First-principles data

Formula & Space group & System & Method & Remark & Result & experiment \\
\hline
ZrPt$_2$S$_2$Se$_4$ & P3m1, no. 156 & As-on-S substitution (next to 3 Pt), 25% As & rVV10 & - & density of states within about 0.4 eV of the Fermi level 0.280 states/eV per atom & - \\
GaAl2PSb2 & Imm2 & - & PET-OMAD-S+D3(BJ) (machine-learned potential) & - & bulk modulus 63 GPa & - \\
Nb$_3$SnS$_6$ & P6$_3$22, no. 182 & Ta-on-Nb substitution (site 2 of 2), 1 in 12 & SG4 & - & density of states within about 0.4 eV of the Fermi level 0.334 states/eV per atom & - \\
LaRhGa4Si2 & P4/mmm & - & PBEsol & - & energy of formation -0.5 eV/atom & - \\
CaMg$_3$C$_6$ & Pm, no. 6 & - & PET-MAD-S 1.6 (machine-learned potential) & - & transverse speed of sound in a polycrystal 4.072 km/s; elastic Debye temperature 567.7 K & - \\
Cs$_2$PdSb$_2$(010) & Cmcm, no. 63 & 22.6 Å film & PBEsol & - & surface energy 0.1 J/m2 & - \\
GaSe & - & neutral Ga-on-Se antisite in a sheet, 36-atom cell & r2SCAN & - & net spin moment of the cell 1 μB; largest spin moment on one atom 0.171 μB & - \\
L12 PtNi$_3$ & - & - & HSE06 & - & net moment 0.7 μB/atom & saturation moment per atom 0.415 μB (Cu3Au type, 0 K, ordered state) \\
Ca$_3$LaGe$_2$(110) & Pmc2$_1$, no. 26 & 12.7 Å film & PBEsol & - & computed band gap 0.0 eV & - \\
YNi$_2$GeP & I4mm, no. 107 & neutral P self-interstitial, 25-atom cell & HSE06 & - & density of states within about 0.4 eV of the Fermi level 0.313 states/eV per atom & - \\
LaYRu$_4$ & F$\bar{4}$3m, no. 216 & Mn-on-Ru substitution, 1 in 16 & HSE12s & doubtful & net spin moment of the cell 6.279 μB & - \\
Hg2Zn3Se2Te3 & R3m & - & PBEsol & - & volume 28 Å³/atom & - \\
Zr2Ge & P4/nmm & (001) surface, 7.7 Å film & r2SCAN & - & work function 3.0 eV & - \\
Cs$_2$NaCrF$_6$ & Fm$\bar{3}$m, no. 225 & neutral Cr vacancy defect, 40-atom cell & revPBE0 & - & computed gap between filled and empty levels 2.490 eV; net spin moment of the cell 6 μB; largest spin moment on one atom 1.770 μB & - \\
Ti$_4$CoSn & P4/mcc, no. 124 & In-on-Sn substitution, 1 in 4 & LDA & doubtful: it includes the strain energy of another functional's geometry & substitution energy 0.5 eV & - \\
MgHf$_2$Ni$_4$Al(10$\bar{1}$0) & P$\bar{3}$m1, no. 164 & 10.7 Å film & HSE06 & - & density of states within about 0.2 eV of the Fermi level 0.415 states/eV per atom & - \\
BaAg$_2$HfSe$_4$ & I222, no. 23 & - & PBEsol & - & energy of formation -1.0 eV/atom & - \\
Fe$_3$As(0001) & P6$_3$/mmc, no. 194 & 6.3 Å film & HSE03 & doubtful: it includes the strain energy of another functional's geometry & surface energy 1.1 J/m2 & - \\
Ti$_5$GeSi$_2$ & Fmmm, no. 69 & Sn-on-Si substitution, 1 in 8 & r2SCAN & - & lattice constant a 9.366 Å; lattice constant b 9.385 Å; lattice constant c 11.52 Å; mean distance from the doped site to its 9 nearest neighbours 2.704 Å; change in volume per atom 2.060 % & - \\
monoclinic CaGe$_2$O$_5$ & - & Se-on-Ge substitution (6-fold site), 1 in 8 & HSE06 & - & computed widest gap near the Fermi level 3.903 eV; computed gap between filled and empty levels 3.903 eV & - \\
TiIrAl$_2$(100) & I$\bar{4}$m2, no. 119 & 11.7 Å film & r2SCAN & - & work function 4.4 eV & - \\
Cs$_2$MnSnTe$_4$(001) & Fddd, no. 70 & 6.3 Å film & HSE06 & - & net moment 0.6 μB/atom & - \\
Ca$_3$InNSb$_2$ & Immm, no. 71 & Te-on-Sb substitution, 1 in 10 & MACE-MPA-0 (machine-learned potential) & - & substitution energy -1.6 eV & - \\
Al3N2As & P3m1 & - & r²SCAN+SOC & - & density of states within about 0.4 eV of the Fermi level 0.086 states/eV per atom & - \\